First-principles data

At the ωB97M-V//ωB97X-D3(BJ) level, the reactant complex of the gas-phase ligand exchange MoHCp(CO)3 + AlCl3 → MoCpCl(CO)3 + AlHCl2 (S = 0) (remark: not checked against measurements) shows an enthalpy at 298 K with respect to the infinitely separated reactants of -75.3 kJ/mol.
According to ωB97M-V/C-PCM//B3LYP-D4, Si-Si scission by HF$_2$⁻(aq) (Si model cluster: SiF$_3$-SiH$_2$F) (plus 3 explicit H2O, etchant conc. 1 M, proceeding associatively) (remark: this method missed its lab check) has a relative Gibbs energy of intermediate 3 (adduct, 25 °C, separated reactants = 0) of -14.1 kJ/mol, a Gibbs energy of the fourth transition state relative to the separated reactants (Si-Si breaks and H transfer, 25 °C) of 35.3 kJ/mol and a free energy of the product complex with respect to the isolated reactants at 25 °C of -177.9 kJ/mol.
According to rev-vdW-DF2, solid Sc(C13H28N3)(C5H5)2 (C13H28N3 has SMILES CC(C)N=C([N-]C(C)C)N(C(C)C)C(C)C) (molecular solid in P21/c, primitive cell of 4 formula units, assumed to pack like the corresponding yttrium compound) has a ρ of 1.222 g cm⁻³ and a length of the unique-axis lattice vector of 29.071 Å.
At the r2SCAN+rVV10 level, a surface Cu atom (bonded to 9 Cu, and to Si of the adsorbate; level with the adsorbate-free surface's top heavy atom) beside reacted SiH2Br2 (split into BrH2Si (on Cu) and Br (on Cu)) on bare Cu(111) surface (1.14 nm⁻² coverage) (remark: other products may be lower) shows a d$_{min}$(Cu–Cu) of 2.49 Å, a d$_{max}$(Cu–Cu) of 2.57 Å and a length of the Cu-Si bond to the adsorbed species of 2.31 Å.
At the DFT (LDA) level, wurtzite GaN with Mg on 12.5% of the cation sites and Mo on 4.17% of the cation sites (stress-free, one quasi-random Ga40Mg6Mo2N48 cell, uniform polarization reversal through the layered hexagonal structure) (remark: not checked against measurements) shows a polarisation switching barrier of 321.9 meV per formula unit, an energy of the switched state referenced to the as-built state, dopants staying on the same sites of 6.1 meV per formula unit and a P$_{sp}$ (half the switching charge along c) of 132.2 μC cm⁻².
At the HSE06 ΔSCF on r2SCAN geometries level, a Zn atom (neighbours O at 1.95, 2.01, 2.18 and 2.44 Å; H at 1.63 Å; nearest metal Zn at 2.65 Å; 1.63 Å from the defect) at interstitial H (charge -1; as H on metal; nearest metals Zn at 1.6 Å, Zn at 1.7 Å, In at 2.8 Å, Zn at 2.8 Å and Zn at 3.3 Å) in amorphous In-Zn oxide (In:Zn = 1:2) (remark: not checked against measurements; a learned potential made the glass; usually not the lowest form at this charge; without the cell's charged background, about 0.2 eV higher per unit of positive charge) shows an E$_B$(Zn 2p) − ⟨E$_B$(Zn 2p, defect-free film)⟩ of 0.43 eV.
According to r2SCAN molecular dynamics, one impact of a neutral 25 eV H atom on pristine Ru(0001) (target at 0 K, bombarded at normal incidence, line of incidence 0.77 Å from Ru in the surface plane and 1.30 Å from Ru 2.0 Å beneath it, depth zero at the highest host atom, negative on the vacuum side) (remark: one trajectory, not a mean; leaves out the loss to the electrons, which may be larger) has an increase in potential energy at t = 5.7 fs of -0.84 eV, an increase in potential energy at t = 6.6 fs of 0.56 eV, an increase in potential energy at t = 7.7 fs of 18.39 eV, an increase in potential energy at t = 7.8 fs of 16.67 eV, an increase in potential energy at t = 9.8 fs of 1.71 eV and an increase in potential energy at t = 11.7 fs of -2.55 eV.
According to r2SCAN-D4/SMD//B3LYP-D4, the aqueous cleavage of the Ge-Ge bond of Ge(OH)3-GeH3 (a cluster model of germanium) by HF2⁻ with NH4⁺ (3 further explicit waters, etchant at 1 mol/L, its parts already together, associative path) (remark: this method missed its lab check) has a complexation free energy at 25 °C (reactant complex minus separated reactants) of 16.2 kJ/mol, a first transition-state free energy with respect to infinitely separated reactants (germanium–fluorine bond formation and hydrogen transfer, 25 °C) of 43.6 kJ/mol, a ΔG(INT1, adduct) at 25 °C relative to separated reactants of 23.6 kJ/mol, a ΔG$_{TS2}$ (Ge-Ge breaking, T = 25 °C, relative to the free reactants) of 139.7 kJ/mol, a ΔG of the second intermediate vs. separated reactants (bond broken, new group bound to the center, 25 °C) of 129.9 kJ/mol and a Gibbs free energy of TS3 (H transfer) relative to the separated reactants at 25 °C of 128.6 kJ/mol.
According to DFT-PBEsol, silver as a solute on the (110) face of W (space group Im-3m, no. 229) (Ag adsorbed on the terrace of unreconstructed stepped (5 4 -1), with 11.6 Å terraces and step edges parallel to [1-11], one adatom every 8.2 Å along the step direction) has a z − z(unrelaxed terrace) of 2.09 Å and a minimum Ag-W distance of 2.72 Å.
At the DFT-PBEsol level, the band of the C-C stretch of CH bonded to two C (mixed with the antisymmetric deformation of CH3 bonded to C; bend of CH bonded to two C; the lower in wavenumber of 2 such; one mode per cell) at the reacting site after the step O-H* + Hf(MeCp)2Me(OMe) → O-Hf(MeCp)2(OMe)* + CH4 on OH-terminated α-Al$_2$O$_3$(0001) with 15.3 bridging OH nm⁻² (lateral cell size 1.4 nm²) (remark: the product may have lower forms) shows a mean internuclear distance r of the bonds taking part in the stretch of 1.398 Å.
According to LAK with a full core hole on r2SCAN geometries, an O atom (neighbours Ga at 1.82 Å (which has 4 O), Zn at 1.95 Å (4 O), In at 2.09 Å (3 O); 2.6 Å from the defect) at an O vacancy (charge 0; the missing O was bonded to 1 In and 3 Zn; nearest metals In at 1.4 Å, Zn at 1.7 Å, Zn at 2.1 Å, Zn at 2.4 Å and Ga at 3.7 Å) in amorphous InGaZnO$_4$ quenched at 270 K/ps (1 eV broadening applied, energy calibrant: measured ZnO peak) (remark: not checked against measurements; a learned potential made the glass) has an oxygen K-edge photoabsorption cross section at peak 1 of 3 of 1.03 Mb, an O K-edge XANES peak height (absolute cross section, 2nd of 3 peaks) of 0.42 Mb and an O K-edge XANES peak cross-section (peak 3 of 3) of 0.45 Mb.
According to r2SCAN with HSE06 band edges, $\mathrm{Ba_{Al}}$ in ordered Ga$_{0.125}$Al$_{0.875}$N (space group Cm, no. 8) (ordered alloy, substitution at a 2a site surrounded by 4 nitrogen atoms on average 1.90 Å away, grown to best favour this substitution, with barium and aluminum chemical potentials of -1.44 and -2.23 eV referenced to the pure elements) (remark: not converged with the cell's size; not checked against measurements) has a formation energy E$_f$ of the defect with charge -1 for a Fermi level at the top of the valence band of 8.54 eV and an energy of defect formation with the Fermi level at the gap centre of 5.93 eV.